Calculations on NbMo (Pm-3m) with rSCAN yield a calculated band gap of 0.0 eV.
With GGA-PBE, we obtain for CuBiSrS3 (Cmcm, no. 63) a lattice constant a of 4.006 Å, a lattice constant b of 13.07 Å, a lattice constant c of 10.55 Å, a density of 5.488 g/cm³ and a mean distance to the nearest neighbour of 2.570 Å.